Compound	Space group	System	Method	Remark	Result
ZrN	Fm-3m	randomly placed Si atoms on Zr sites, 12.0 per 100 lattice sites, or 24% of the Zr sites	DFT (PBEsol)	the lattice partly rebuilt itself on relaxing	typical nearest-neighbor distance d(Si–Si) 2.88 Å; typical interatomic distance from silicon to the closest zirconium atom 2.88 Å; typical interatomic distance from silicon to the closest nitrogen atom 1.78 Å; typical nearest-neighbor distance d(Zr–Zr) 3.09 Å; typical interatomic distance from zirconium to the closest nitrogen atom 2.22 Å; typical nearest-neighbor distance d(N–N) 2.75 Å
tetragonal diplatinum silicide (Pt2Si)	I4/mmm	randomly located silicon vacancy defects (V_Si), Si-site fraction 18%, overall site fraction 6.1/100	DFT (PBEsol)	even the perfect host changes shape in PBEsol, so it may not keep this structure	typical nearest-neighbor distance d(Si–Si) 3.88 Å; typical interatomic distance from silicon to the closest platinum atom 2.40 Å; typical nearest-neighbor distance d(Pt–Pt) 2.73 Å